{"formula": "amorphous SiO2 of ordinary density, built by bond switching", "case": "reaction Si-O + HBr → Si-Br + H-O of one molecule with one Si-O bond, lowest found in a search over such bonds", "xc": "rev-vdW-DF2 on r2SCAN+rVV10 geometries", "remark": "the same calculation in r2SCAN+rVV10 missed its lab check on reaction energies; the glass is a bond-switching model", "reaction energy ΔE referenced to the isolated molecule and the bare glass, negative if favorable [eV]": 0.03}
{"formula": "a-In–Ga–Zn–O with cation ratio In:Ga:Zn = 2:1:3", "case": "O atom (bonded to 1 In, 1 Ga and 1 Zn at 1.85 to 2.10 Å), melt-quench model no. 7, without defects", "xc": "LAK on r2SCAN geometries", "remark": "such values missed their lab check; a learned potential made the glass", "oxygen-17 quadrupolar coupling C_Q [MHz]": 3.81}
{"formula": "one P atom on free-standing pristine monolayer 1H-WS2", "case": "at the transition state for passing through", "xc": "HSE06-D3(BJ) on r2SCAN+rVV10 geometries", "remark": "the spin state depends on the k-mesh", "total spin magnetic moment [Bohr magnetons]": 1, "calculated gap between the highest occupied and lowest unoccupied states at Γ for a sheet supercell of 81 atoms [eV]": 0.33}
{"formula": "reaction Al(dmap)Cl* → Al(dmap)* + Cl* on Al-terminated Ni2Al3(10-11)", "case": "dmap: 1-dimethylamino-2-propoxide", "xc": "harmonic transition-state theory on RPBE//rev-vdW-DF2", "remark": "an earlier saddle may be higher", "log10 of the forward rate coefficient in s⁻¹ at 200 °C": 7.5, "log10 of the forward rate coefficient in s⁻¹ at 300 °C": 8.3, "log10 of the forward rate coefficient in s⁻¹ at 400 °C": 8.9, "log10 of the reverse rate coefficient in s⁻¹ per surface site at 300 °C, for unit coverages of the reacting species": 7.3}
{"formula": "amorphous In-Ga-Zn oxide (In:Ga:Zn = 1:1:4)", "case": "O atom (bonded to 1 Ga and 3 Zn; 2.45 Å from the defect) at an O vacancy holding two H (charge 0; as two H on metals; the missing O was bonded to 2 In and 2 Zn; nearest metals In at 2.0 Å, Zn at 2.1 Å, Zn at 2.2 Å, In at 2.9 Å and Ga at 3.1 Å)", "xc": "r²SCAN", "remark": "not checked against measurements; a learned potential made the glass; with the core hole its sign may differ", "initial-state contribution to the O 1s binding energy shift from the average over O atoms in the defect-free film [eV]": 0.20, "O 1s binding energy shift without final-state effects, relative to the same atom in the absence of the defect [eV]": 0.27}
{"formula": "solid Ag3(C5BrF6N2)3 (C5BrF6N2 has SMILES FC(F)(F)c1n[n-]c(C(F)(F)F)c1Br)", "case": "molecular crystal, space group Pbca, 8 formula units per primitive cell", "xc": "rev-vdW-DF2", "calculated density [g/cm3]": 3.002, "min(a, b, c) [angstrom]": 14.120, "second-shortest cell length [angstrom]": 15.339, "largest unit cell dimension [angstrom]": 23.898}
{"formula": "neodymium-doped ZrO2 in the polar Pca2_1 phase, Nd on 6.25% of cation sites with compensating V_O on 1.56% of O sites", "case": "(111) film, 0% biaxial strain, Zr30Nd2O63 SQS cell, homogeneous polarization switching with polar and spacer layers interchanged", "xc": "PBEsol", "remark": "not checked against measurements", "polarization switching barrier [meV per formula unit]": 32.2, "total energy change on polarization reversal with the dopant configuration frozen [meV per formula unit]": 21.0, "Ps along c (ΔP/2) [μC cm⁻²]": 46.8}
{"formula": "alpha-Al2O3", "sg": "R-3c, #167", "case": "interstitial W, spin magnetic moments of 0 and 1 μB in charge states 0 and -1, respectively", "xc": "DD-r2SCAN", "remark": "one charge is never the lowest (negative U)", "(-1/0) thermodynamic transition level above the valence band edge [eV]": 8.52, "(-1/0) thermodynamic transition level below the conduction band edge [eV]": 1.63}
{"formula": "H2O2-mediated Ga-N cleavage of cluster GaCl2(H2O)-NHGa(OH)2(H2O) (modelling GaN) in aqueous solution, O-O bond kept", "case": "3 additional explicit waters, etchant concentration 1 mol/L, via initial coordination of the entering group to the metal", "xc": "ωB97M-V/SMD//B3LYP-D4", "remark": "this method missed its lab check; the metal has fewer neighbors than in many solids, so may react far more easily than its film; the metal may hold too few waters; ωB97M-V's barriers on metals are below measured ones; forms with a further bridge, which can be much lower, were left out", "ΔG‡ at 25 °C (maximum rise in G from the reactants or any prior minimum) [kJ/mol]": 69.9, "log10 of the Eyring rate constant per bond (s⁻¹) at 25 °C and 1 M etchant": 0.5}
{"formula": "monoclinic HfO2", "case": "Ta–Sc complex (Ta_Hf–Sc_Hf), charge -1, spin 1/2, about C1 symmetry, nucleus: O with 3 Hf at 2.13 to 2.25 Å and 1 Ta at 2.18 Å, 2.18 Å from the atom with the most spin", "xc": "r2SCAN on HSE06 geometries", "spin density integrated over the atom's Voronoi cell [electrons]": 0.043}
{"formula": "rutile GeO2", "sg": "P42/mnm, #136", "case": "Au on the Ge site, charge 0, spin 1/2, about C2h symmetry, nucleus: O with 2 Ge at 1.86 Å and 1 Au at 1.98 Å, 1.98 Å from the atom with the most spin, mean of 2 alike", "xc": "HSE06", "spin-up minus spin-down p occupation in the atom's PAW sphere [electrons]": 0.036}
{"formula": "bare (111)-oriented copper surface", "case": "C atom (bonded to 3 H and C; 6.6 Å above the adsorbate-free surface's top heavy atom) of intact adsorbed Si(OEt)4, adsorption density 0.67 nm⁻²", "xc": "PBEsol ΔSCF on r2SCAN+rVV10 geometries", "remark": "its lab check passed, but had no case like this; a charge-transfer final state, so the main line may lie higher", "binding energy of the C 1s photoemission line (zero at the Fermi level, calibrated using one measured line) [eV]": 286.36}
{"formula": "Ga7AlAs8", "sg": "F-43m", "case": "Hf on Al's site, an ordered alloy", "xc": "r2SCAN with HSE06 band edges", "remark": "this method missed its lab check", "highest stable charge state [e]": 1, "lowest charge state that is stable [e]": 0.00}
{"formula": "bare Al(111)", "case": "B atom (in B2H5; bonded to 4 H and B) of the adsorbed product of the step B2H6 → H* + B2H5* (B2H6 dissociates at its B-H bond), coverage 0.91 per nm²", "xc": "r2SCAN+rVV10", "remark": "the product may have lower forms", "shortest B–H bond length [angstrom]": 1.19, "distance from B to its farthest bonded H neighbor [angstrom]": 1.32, "bonded B–B distance [angstrom]": 1.76, "height above the topmost non-hydrogen atom of the adsorbate-free surface [angstrom]": 3.6}
{"formula": "A-type La2O3", "case": "Zr–F complex (Zr_La–F_O), +2 charge state, on the 6-fold coordinated O site (O–La = 2.73 Å)", "xc": "r²SCAN", "q_Bader(O) for one atom 2.0 Å from the defect center [e]": -1.36, "q_Bader(O) for one atom 2.1 Å from the defect center [e]": -1.35, "q_Bader(O) for one atom 2.5 Å from the defect center [e]": -1.42, "q_Bader(La) for one atom 3.0 Å from the defect center [e]": 2.12, "mean Bader charge on 2 La atoms at 3.1 Å from the defect centre [e]": 2.11, "q_Bader(La) for one atom 3.2 Å from the defect center [e]": 2.10}
{"formula": "amorphous HfO2 capacitor with TaN(001) electrodes and 4.8 excess O atoms per nm²", "case": "O atom (bonded to 1 Ta at 2.10 Å and 3 Hf at 2.12 to 2.34 Å; 2.6 Å from the defect's centre; 2.0 Å into the amorphous HfO2 from the electrode's outer plane) at an O vacancy (2.0 Å into the amorphous HfO2 from the electrode's outer plane) in a stack", "xc": "r2SCAN ΔSCF", "remark": "atoms' shifts narrowly missed their lab check; one small model of the interface; the stack has a lower, rebuilt form; includes a wider rearrangement of the stack; atoms move off their sites; the oxide's binding energies are probably too high", "O 1s CEBE (zero at EF, scale calibrated to one measured line) [eV]": 531.09}
{"formula": "the aqueous cleavage of the Si-H bond of Si(OSiH3)2(SiH3)-H (a cluster model of silicon's native oxide) by water (helped by H3PO4)", "case": "3 further explicit waters, etchant at 1 mol/L, associative path", "xc": "LC-ωPBE-D3(BJ)/SMD//B3LYP-D4", "remark": "this method missed its lab check", "ΔG‡ at 25 °C (maximum rise in G from the reactants or any prior minimum) [kJ/mol]": 101.0, "log10 of the Eyring rate constant per bond (s⁻¹) at 25 °C and 1 M etchant": -4.9}
{"formula": "polar Pca2₁ ZrO2 with cation-site fractions of 3.12% La and 3.12% V", "case": "fully relaxed, one Zr30LaVO64 special quasirandom structure (SQS), single-domain, x_1 along the long axis and x_3 along P, with P referenced to fluorite", "xc": "LDA", "remark": "not checked against measurements", "elastic stiffness coefficient c44 (Voigt notation) [GPa]": 79, "elastic stiffness coefficient c55 (Voigt notation) [GPa]": 79, "elastic stiffness coefficient c66 (Voigt notation) [GPa]": 113}
{"formula": "m-ZrO2", "case": "vacancy–Sr complex (Va_O–Sr_Zr), charge +1, spin 1/2, on the O site with 3 Zr at a mean 2.09 Å, about C1 symmetry, nucleus: Zr with 7 O at 2.03 to 2.26 Å, 2.17 Å from the atom with the most spin", "xc": "HSE06", "remark": "this charge is never the stable one", "CQ(⁹¹Zr) [MHz]": 15.5, "ηQ": 0.81, "spin density integrated over the atom's Voronoi cell [electrons]": -0.006, "spin-up minus spin-down s occupation in the atom's PAW sphere [electrons]": -0.001, "spin-up minus spin-down p occupation in the atom's PAW sphere [electrons]": 0.001, "d-projected spin magnetization within the atom's PAW sphere [electrons]": -0.007}
{"formula": "the gas-phase oxidative addition Ru(cymene) + HBr → RuH(cymene)Br", "case": "cymene: p-cymene", "xc": "ωB97X-V", "q(Ru) (Hirshfeld, reactant 1) [e]": 0.19}
{"formula": "polar orthorhombic Hf0.5Zr0.5O2 (space group Pca2_1) with 3.12% of the cations replaced by Y and 1.56% of the anions replaced by F", "case": "stress-free, Zr16Hf15YO63F SQS supercell, one configuration", "xc": "r2SCAN+rVV10", "unit-cell volume per cation site [Å3]": 33.70, "average anion off-centring along the polar direction, relative to the fluorite sites [angstrom]": 0.285}
{"formula": "SnO2 in the amorphous state", "case": "reaction Sn-O + CH3OH → Sn-OCH3 + H-O of one molecule with one Sn-O bond, product of attack at the Sn of one SnO6 unit, on a typical 2.11 Å bond whose leaving O was shared by 3 Sn at 104° and 104° to it", "xc": "r2SCAN+rVV10", "remark": "a learned potential made the glass; other bonds change too; the molecule falls apart with no barrier", "net atomic charge on the attacked Sn (Bader) [e]": 2.55, "Bader charge of the leaving oxygen [e]": -1.28, "Bader effective charge of the O atom originating from the molecule [e]": -1.22, "net atomic charge of the transferred H from Bader analysis [e]": 0.62}
{"formula": "a single Ti adatom on bare WC(0001), ending in W", "xc": "r2SCAN+rVV10", "remark": "this method missed its lab check on barriers", "activation energy for adatom hopping along the easiest direction [eV]": 0.170}
{"formula": "first transition state in the aqueous oxidation of the Si-Si bond of SiH(OH)-Si on an edge of a ten-atom cage cut from silicon and capped with H, as on a (100) face (a cluster model of silicon) by H2O2 with HF", "case": "3 further explicit waters, etchant at 1 mol/L, its parts already together, multistep oxidation; at this point: Si-O forms and 5 H transfers", "xc": "B3LYP-D4/C-PCM", "interatomic distance r(Si-Si) for the bond to the departing group [angstrom]": 2.352, "magnitude of the imaginary vibrational frequency [cm-1]": 365, "d(Si–O) of the forming bond [angstrom]": 2.117, "angle between the incoming and leaving groups at the reaction center [deg]": 88}
{"formula": "an O vacancy holding one H in amorphous In-Si oxide (In:Si = 14:1)", "case": "mean over 5 sites with 4 In around the site, Fermi level at the conduction band minimum, against ½O2 and ½H2", "xc": "HSE06", "remark": "a learned potential made the glass; not checked against measurements; some of its traps are shallow in r2SCAN, and may ionise in a larger cell; at some sites another trap is over 1 eV lower", "charged-state formation energy (q = -1) [eV]": 5.02}
{"formula": "Hf at the coincidence interface of Mo(110) with Al-terminated α-Al2O3(0001)", "case": "one solute atom per 0.77 nm², matched at 11:4 surface cells, rotated by 7.1°, Al2O3 strained by 2.4% and -3.9%", "xc": "r²SCAN", "remark": "this method missed its lab check; an idealized interface, with no sites tried inside the Al2O3; the cell's two interfaces act on each other across the thin layer", "change in ideal work of separation per segregant atom, Rice-Wang thermodynamic model, segregant on the Mo fracture surface (negative if embrittling) [eV]": 1.19, "ΔW_sep (solute on the Mo fracture surface) [J m-2]": 0.25}
{"formula": "aqueous cleavage of the Si-O bond of Si(CH3)2(OH)-OH (a cluster model of a low-k organosilicate) by OH⁻", "case": "3 additional explicit water molecules, 1 M etchant, associative mechanism", "xc": "ωB97M-V/C-PCM//B3LYP-D4", "remark": "this method missed its lab check", "ΔG‡ at 25 °C (maximum rise in G from the reactants or any prior minimum) [kJ/mol]": 64.2, "log10 of the Eyring rate constant per bond (s⁻¹) at 25 °C and 1 M etchant": 1.5}
{"formula": "a-GaZnO (Ga:Zn = 2:1)", "case": "O atom (bonded to 2 Ga and 1 Zn at 1.81 to 1.96 Å), melt-quench model no. 3, without defects", "xc": "r2SCAN with semicore states", "remark": "such values missed their lab check; a learned potential made the glass", "oxygen-17 quadrupolar coupling C_Q [MHz]": 4.88}
{"formula": "amorphous In-Ga-Zn oxide (In:Ga:Zn = 2:3:1)", "case": "O atom (bonded to 3 In and 1 Ga at 2.00 to 2.37 Å), defect-free, quenched sample 6", "xc": "r2SCAN with semicore states", "remark": "such values missed their lab check; a learned potential made the glass", "oxygen-17 quadrupolar coupling C_Q [MHz]": 2.50}
{"formula": "shorted capacitor of tetragonal (P42/nmc) HfO2 (100) between RuAl(110) electrodes", "case": "8 cation planes thick, clamped to the polar phase's lattice, pseudocubic indices, fourfold axis in the plane along the polar phase's long axis, CsCl-type RuAl strained to fit the film, abrupt single-domain model", "xc": "LDA on r2SCAN+rVV10 geometries", "remark": "the same calculation in HSE06 missed its lab check; the film's middle turned polar", "(φn,top + φn,bottom)/2 [eV]": 1.16, "(Φp,top + Φp,bottom)/2 [eV]": 3.10}
{"formula": "bare (0001)-oriented ruthenium surface", "case": "C atom (bonded to O and Co) of intact adsorbed Co(CO)3(NO), adsorption density 0.99 nm⁻²", "xc": "r2SCAN ΔSCF on r2SCAN+rVV10 geometries", "remark": "its lab check passed, but had no case like this; partly dissociated, with a bond stretched by over 18%", "binding energy of the C 1s photoemission line (zero at the Fermi level, calibrated using one measured line) [eV]": 285.87}
{"formula": "interstitial O in a non-crystalline In-Ga-Zn mixed oxide (In:Ga:Zn = 5:1:6 by moles of metal)", "xc": "HISS", "remark": "a learned potential made the glass; not checked against measurements; it may sooner change its charge at most sites; a lower hop is often missed", "standard deviation over sites of the lowest single-hop barrier (charge 0, the O-O bond passes to another pair of O) [eV]": 0.36}